Calculated properties

At the GGA-PBEsol level, trigonal CoMgK2H6 (#164) (P = 7.5 GPa) shows an electronic DOS in a window of about ±0.2 eV centered on the Fermi energy of 0.277 states/eV per atom.

At the HISS level, cubic CoPt7 (#225) (cell parameters taken from Ru7Co) shows an electronic DOS in a window of about ±0.2 eV centered on the Fermi energy of 0.393 states/eV per atom, a spin polarisation near the Fermi level of -3.33 % and a largest atomic spin magnetic moment of 2.433 Bohr magnetons.

At the vdW-DF3-opt2 level, cubic cadmium oxide (CdO) (#225) (biaxial ε∥ = -2%, (001) plane) shows an electronic DOS in a window of about ±0.2 eV centered on the Fermi energy of 0.141 states/eV per atom, a strain energy Es of 7.469 meV/atom and an average in-plane stress (tensile positive) of -4.683 GPa.

According to optB88-vdW, monoclinic InZnGeAs3 (#8) ((001) plane strained biaxially by +3%, remaining dimensions unchanged) has an electronic DOS in a window of about ±0.2 eV centered on the Fermi energy of 0.048 states/eV per atom.

At the GGA-PBEsol level, NiAs-type titanium monosulfide (P = 3 GPa) (remark: doubtful: the average over energy may be far from the value at the Fermi level itself, and can even change the other way) shows an electronic DOS in a window of about ±0.2 eV centered on the Fermi energy of 0.547 states/eV per atom.

According to r²SCAN, rhombohedral ordered AlP0.8As0.2 (#166) has an electronic DOS in a window of about ±0.2 eV centered on the Fermi energy of 0.260 states/eV per atom, a Hill shear modulus of 61.32 GPa, a VRH-averaged elastic modulus E of 153.9 GPa, a single-crystal elastic constant C11 of 186.7 GPa, a single-crystal elastic constant C12 of 64.40 GPa and a single-crystal elastic constant C13 of 65.34 GPa.

At the r²SCAN level, orthorhombic Al4CuNi3 (#47) (cell parameters taken from Pt3CuAl4) shows an electronic DOS in a window of about ±0.2 eV centered on the Fermi energy of 0.368 states/eV per atom.

According to DFT-LDA, tetragonal Ru8Nb (#139) has an electronic DOS in a window of about ±0.2 eV centered on the Fermi energy of 1.099 states/eV per atom.

According to r²SCAN, rhombohedral DyNaSSe (#160) has an electronic DOS in a window of about ±0.2 eV centered on the Fermi energy of 0.805 states/eV per atom, a mean Fermi speed of 0.529 10⁵ m/s, a spin polarisation near the Fermi level of -98.84 % and a largest atomic spin magnetic moment of 4.788 Bohr magnetons.

At the optB88-vdW level, V2ReS4Se2 (P3m1) shows an electronic DOS in a window of about ±0.2 eV centered on the Fermi energy of 0.741 states/eV per atom, a spin polarisation near the Fermi level of -30.18 % and a largest atomic spin magnetic moment of 0.781 Bohr magnetons.

According to GGA-PBEsol, cubic CoRh7 (#225) (remark: not the ground state) has an electronic DOS in a window of about ±0.2 eV centered on the Fermi energy of 1.351 states/eV per atom, a spin polarisation near the Fermi level of 4.37 %, a Hill shear modulus of 163.6 GPa, a VRH-averaged elastic modulus E of 410.6 GPa, a single-crystal elastic constant C11 of 433.6 GPa and a single-crystal elastic constant C12 of 201.3 GPa.

According to optB86b-vdW, monoclinic Sn3Pd7 (#12) (biaxial ε∥ = +3%, (001) plane) has an electronic DOS in a window of about ±0.2 eV centered on the Fermi energy of 0.433 states/eV per atom.

At the r²SCAN level, TiPd2Ag4 (C2/m) shows an electronic DOS in a window of about ±0.2 eV centered on the Fermi energy of 0.446 states/eV per atom.

According to GGA-PBEsol, monoclinic VPrOSe2 (#12) (biaxial ε∥ = -1.5%, (001) plane) has an electronic DOS in a window of about ±0.2 eV centered on the Fermi energy of 1.757 states/eV per atom, a spin polarisation near the Fermi level of 97.31 %, a largest atomic spin magnetic moment of 1.890 Bohr magnetons, a strain energy Es of 5.257 meV/atom and an average in-plane stress (tensile positive) of -3.093 GPa.

At the DFT-LDA level, tetragonal ordered InTe0.5S0.5 (#123) shows an electronic DOS in a window of about ±0.2 eV centered on the Fermi energy of 0.355 states/eV per atom and a mean Fermi speed of 9.272 10⁵ m/s.

According to r²SCAN, orthorhombic ZnSnPbSe3 (#44) has an electronic DOS in a window of about ±0.2 eV centered on the Fermi energy of 0.054 states/eV per atom.

According to vdW-DF-C09, NbMoTe4 (Amm2) (-1.6% uniaxial strain along [100]) has an electronic DOS in a window of about ±0.2 eV centered on the Fermi energy of 0.641 states/eV per atom.

According to DFT-LDA, hexagonal GaFe3Ge2 (#191) has an electronic DOS in a window of about ±0.2 eV centered on the Fermi energy of 0.572 states/eV per atom, a spin polarisation near the Fermi level of -57.76 % and a largest atomic spin magnetic moment of 1.466 Bohr magnetons.

According to MS-PBEl, orthorhombic CoLaSi2 (#63) has an electronic DOS in a window of about ±0.2 eV centered on the Fermi energy of 0.559 states/eV per atom.

At the BLYP level, tetragonal InGa2ZnBa (#119) shows an electronic DOS in a window of about ±0.2 eV centered on the Fermi energy of 0.338 states/eV per atom.

At the GGA-PBEsol level, orthorhombic MoZrGe4 (#22) (cell parameters taken from TiMoGe4) shows an electronic DOS in a window of about ±0.2 eV centered on the Fermi energy of 0.425 states/eV per atom.

At the LDA (VWN) level, Li8Ge (I4/mmm) shows an electronic DOS in a window of about ±0.2 eV centered on the Fermi energy of 0.338 states/eV per atom.

According to DFT-LDA, trigonal In2Pd3 (#164) has an electronic DOS in a window of about ±0.2 eV centered on the Fermi energy of 0.488 states/eV per atom.

According to HSE12s, monoclinic Sn3AgNi3 (#8) has an electronic DOS in a window of about ±0.2 eV centered on the Fermi energy of 0.352 states/eV per atom.

According to DFT-LDA, hexagonal Al3Co2W3 (#189) (biaxial ε∥ = +2.4%, (11-20) plane) has an electronic DOS in a window of about ±0.2 eV centered on the Fermi energy of 0.691 states/eV per atom, a strain energy Es of 15.34 meV/atom and an average in-plane stress (tensile positive) of 7.484 GPa.

At the r²SCAN level, tetragonal Zn2Co2La (#139) (cell parameters taken from LaPt2Zn2) shows an electronic DOS in a window of about ±0.2 eV centered on the Fermi energy of 0.848 states/eV per atom, a spin polarisation near the Fermi level of -42.79 %, a single-crystal elastic constant C11 of -61.49 GPa, a single-crystal elastic constant C12 of 145.6 GPa, a single-crystal elastic constant C13 of 25.45 GPa and a single-crystal elastic constant C33 of 60.58 GPa.

At the DFT-LDA level, Mg5Zn (Amm2) (+3% biaxial strain in the (100) plane) shows an electronic DOS in a window of about ±0.2 eV centered on the Fermi energy of 0.353 states/eV per atom.

At the GGA-PBEsol level, C11b NbSi2 (I4/mmm) shows an electronic DOS in a window of about ±0.2 eV centered on the Fermi energy of 0.311 states/eV per atom and a mean Fermi speed of 6.792 10⁵ m/s.

At the r²SCAN level, tetragonal GaMnSr (#129) shows an electronic DOS in a window of about ±0.2 eV centered on the Fermi energy of 0.566 states/eV per atom, a spin polarisation near the Fermi level of 11.15 % and a largest atomic spin magnetic moment of 3.770 Bohr magnetons.

According to OFR2, orthorhombic Ni2PdRuB2 (#42) (biaxial ε∥ = -0.8%, (010) plane) (remark: doubtful: the average over energy may be far from the value at the Fermi level itself, and can even change the other way) has an electronic DOS in a window of about ±0.2 eV centered on the Fermi energy of 0.490 states/eV per atom.

At the GGA-PBEsol level, ScIr2In (Fm-3m) shows an electronic DOS in a window of about ±0.2 eV centered on the Fermi energy of 0.200 states/eV per atom and a mean Fermi speed of 4.177 10⁵ m/s.

According to HSE, monoclinic Al2Hf6PN (#12) has an electronic DOS in a window of about ±0.2 eV centered on the Fermi energy of 0.396 states/eV per atom.